Calculated properties

According to HISS, a V_O–S complex near the Al2O3/cation-terminated In0.5Ga0.5As(001) interface (0.1 Å below interface 1 on the In0.5Ga0.5As side, top Al2O3/cation-terminated In0.5Ga0.5As(001) interface) (remark: one site in one model; shallow levels aren't counted; includes a wider rearrangement of the stack) has a lowest-energy charge state over the entire In0.5Ga0.5As bandgap of 0.00 e.